First-principles data

the aqueous cleavage of the Si-N bond of Si(NHSiH3)2F-NHSiH3 (a cluster model of silicon nitride) by water (helped by acetic acid), 3 further explicit waters, etchant at 1 mol/L, associative path by ωB97M-V/SMD//B3LYP-D4 (remark: this method missed its lab check) → electronic energy of the reactant complex relative to the separated reactants -34.9 kJ/mol, electronic energy of the first transition state relative to the separated reactants (Si-O forms) -20.1 kJ/mol, electronic energy of the first intermediate relative to the separated reactants (adduct) -40.7 kJ/mol, electronic energy of the second transition state relative to the separated reactants (H transfer) -20.2 kJ/mol, electronic energy of the second intermediate relative to the separated reactants (adduct) -40.5 kJ/mol, electronic energy of the third transition state relative to the separated reactants (H transfer) -39.8 kJ/mol
Mo(acac)2* + O* → Mo(acac)* + CH₃C(O)₂CHC(CH₃)O* on Mo(111), acac: acetylacetonate by optB88-vdW//rev-vdW-DF2 (remark: the same calculation in rev-vdW-DF2 missed its lab check) → activation barrier from the separately adsorbed reactants 1.40 eV
4H-SiC, Ba_{C} defect, 4H, C(h) site, charge state +2, 2 unpaired electrons, free-carrier scattering neglected, directionally averaged by HSE06 (partly with r2SCAN force constants) + T-matrix and Boltzmann transport (remark: the same calculation in r2SCAN missed its lab check on dopants that give free carriers; the defect's scattering is probably a little low; leaves out scattering by the defect's spin or reorientation; rough, as it's largely extrapolated to long waves; from a small supercell, whose images affect the defect strongly) → lattice thermal conductivity at 300 K (1e21 defects/cm³) 36.6 W/(m K)
TiO₂ with an amorphous structure, reaction Ti-O + H2S → Ti-SH + H-O of one molecule with one Ti-O bond, for one representative 1.94 Å Ti–O bond, attacked Ti coordinated by 6 O, leaving O by 3 Ti, at 113° and 134° to the breaking bond by PBE0-D3(BJ) on r2SCAN+rVV10 geometries (remark: a learned potential made the glass) → computed gap of the cell at Γ (before the molecule comes) 4.97 eV
OH-covered monoclinic HfO₂(-111) (2.3 terminal OH nm⁻², 2.3 bridging OH nm⁻²), band of the torsion of OH bonded to Hf (mixed with the Hf-O stretch of OH bonded to Hf; 3 modes per cell), in-plane cell area of 1.3 nm² by rev-vdW-DF2 (remark: such values missed their lab check in r2SCAN+rVV10) → harmonic wavenumber (intensity-weighted mean) 530 cm-1
cubic Zn₄SeS₃ (P-43m, no. 215), Coᵢ defect, chemically ordered alloy by r2SCAN with HSE06 band edges (remark: a lower state may be missing; such peaks were too low in GaN) → emission peak if radiative (electron capture at charge +2) 1.78 eV
zinc-blende GaAs (F-43m, no. 216), Ca_{Ga} defect, charge -1, atom: Ga with 4 As at 2.40 to 2.47 Å, 4.1 Å from the defect by PBEsol ΔSCF on r2SCAN geometries (remark: such values missed their lab check, which had only other elements; one k-point can split like atoms by about 0.3 eV) → core-level Ga 2p binding-energy shift (relative to the perfect crystal) -0.25 eV
otherwise unpassivated GaN(10-10) surface, reaction H2O(g) + H* → OH* + H2(g) (exchange with a surface group; the molecule's H atom bonds to the surface group's H atom, and the rest of the molecule stays on the surface) at a surface Ga atom, A = 1.32 nm² per surface cell by HSE06-D3(BJ)//r2SCAN+rVV10 (remark: not checked against measurements) → reaction energy (from the separated reactants to the separated products) -0.46 eV
rutile TiO2 with 3 B for Ti and 1 interstitial B in 16 formula units, lowest arrangement found, stress-free, space group P1, the ideal rutile cell's axes a ≤ b by PBEsol on r2SCAN+rVV10 geometries (remark: this method missed its lab check; the rutile cell can't hold a distortion that may lower it) → optical permittivity along a 6.13, optical permittivity along b 6.25, optical permittivity along c 6.81
[Co(NO₃)(H₂O)₅]²⁺(aq) ⇌ [Co(NO₃)(OH)(H₂O)₄]⁺(aq) + H⁺(aq), ligand, in any protonation state: nitrate by r2SCAN-D4/SMD//B3LYP-D4 with no outer waters and a literature proton hydration energy (remark: the same calculation in ωB97M-V/SMD missed its lab check; the method's mean absolute error on like measurements is 4.0 log units; a closed shell was kept, though an open one is lower) → pKa at 25 °C -2.5
gas-phase dissociative electron attachment e⁻ + CrO2H(NMe2) → Cr(O)H(NMe2) + O⁻ by CCSD(T)//ωB97X-D3(BJ) (remark: not checked against measurements; some of this molecule's thresholds have a large triples correction) → thermochemical threshold energy at 0 K 4.46 eV
amorphous In-Zn oxide (In:Zn = 2:1), O atom (bonded to 3 In; to 4 In without the defect; 2.73 Å from the defect) at an O vacancy (charge +2; the missing O was bonded to 3 In and 1 Zn; nearest metals Zn at 2.1 Å, In at 2.4 Å, In at 2.5 Å, In at 3.0 Å and Zn at 3.7 Å) by LAK on r2SCAN geometries (remark: such values missed their lab check; a learned potential made the glass; includes a lasting rearrangement of the glass) → quadrupole coupling C_Q of ¹⁷O 4.03 MHz
F-43m AlSb with [Mg_Al] = 1.1×10²¹ cm⁻³ (6.25% of Al sites), neutral dopant repeated periodically, cell clamped at the dopant-free r2SCAN+rVV10 lattice, SO coupling ignored by LAK on r2SCAN geometries (remark: not checked against measurements) → number of free holes per dopant 1
Al(CH₃)₃Cl adsorbed on the Al/Cu-terminated (001) surface of η2-CuAl, indexed with b < c < a by RPBE//rev-vdW-DF2 (remark: the same calculation in rev-vdW-DF2 missed its lab check) → formation energy (against Al(s), CH4(g), HCl(g) and H2(g)) 0.38 eV
dissociation of adsorbed RhCl₃ into adsorbed RhCl₂ and Cl on O-precovered Rh(111) (9.9 O atoms per nm²), in-plane cell area 1.01 nm² by r2SCAN+rVV10//rev-vdW-DF2 (remark: this method puts whole depositions too far uphill; the layer rearranges into a higher form than its reference, and a lower one may exist; the search may have missed a lower arrangement of the layer; the slab's lower magnetic state isn't used) → reaction energy (each species adsorbed separately) 0.24 eV
CH₂C(O)CCO* on O-precovered Ir(211), 3.7 O nm⁻², in-plane cell area 1.09 nm² by r2SCAN+rVV10//rev-vdW-DF2 (remark: the same calculation in rev-vdW-DF2 missed its lab check on clean surfaces) → formation energy (against CH4(g), H2O(g) and H2(g)) 5.97 eV, change in adsorption energy from the clean surface (positive if weaker) 1.05 eV